Simulation summary

formula	symmetry	functional	enthalpy of formation [eV/atom]
Sc$_{2}$Ni$_{12}$Ge$_{7}$	P-6	r2SCAN meta-GGA	-0.45
HfFeP	Pnma	r2SCAN meta-GGA	-0.96
Hf3Os2Pb2	I4/mmm	r2SCAN meta-GGA	-0.38
RuB	I4$_{1}$md	r2SCAN meta-GGA	-0.28
Be$_{8}$BPO$_{6}$N$_{4}$	P2$_{1}$	r2SCAN+rVV10	-2.30
La$_{8}$PdTa$_{6}$MoO$_{32}$	P1	r2SCANh	-3.25
Ag$_{3}$AsSe$_{4}$	Pmn2$_{1}$	r2SCAN+rVV10	-0.08
VO$_{2}$(IO$_{3}$)	Cc	r2SCAN+D4	-1.36
Ag$_{2}$HgGeSe$_{2}$S$_{2}$	Pc	r2SCAN meta-GGA	-0.28
SrZnSe$_{2}$	Pnma	r2SCAN meta-GGA	-1.53
GeNb$_{3}$N$_{4}$	P-3m1	r2SCAN meta-GGA	-0.69
Na$_{2}$LiSn$_{3}$N$_{3}$	P31m	r2SCAN+rVV10	-0.25
In2WO6	P321	r2SCAN meta-GGA	-2.05
RaSrSi2N4	P21/c	r2SCAN+rVV10	-1.39
PdGaGeIrTe$_{2}$	Pca2$_{1}$	rev-vdW-DF2	-0.40
Tl$_{2}$HfO$_{3}$	Pnma	r2SCAN meta-GGA	-2.19